Q: What does r²SCAN+rVV10//rev-vdW-DF2 give for the reaction H2* → 2 H* on Rh(111) precovered with 2.5 MeCp per nm² (slab cell with a surface area of 1.57 nm²) (remark: the same calculation in rev-vdW-DF2 missed its lab check on clean surfaces' barriers; no saddle, as the path falls straight to the products; the slab's lower magnetic state isn't used; the top lies below the separated reactants or products)?
A: The peak energy of the proposed pathway relative to the adsorbed products at infinite separation is 0.82 eV.